MgGdCu2 [Fm-3m] was studied in PBEsol+SOC, where its net magnetic moment equals 1.82 μB/atom.

Sc2ZrTiAg8 [I4/mmm] was studied in PBEsol, where its net magnetic moment equals 0.07 μB/atom.

Within r2SCAN+rVV10, Ni3IrCo4 [C222] is found to have a net magnetic moment of 1.30 μB/atom.

Within HSE06, Gd2YAg2Al [I4mm] is found to have a net magnetic moment of 2.42 μB/atom.